Calculated properties

We ran LDA (VWN) on the (001) surface of FeB in Pnma (9.9 Å film) and found that its density of states within about 0.2 eV of the Fermi energy is 0.758 states/eV per atom, its DOS spin polarization near E$_F$ is -51.87 % and its maximum local spin moment is 1.863 μB.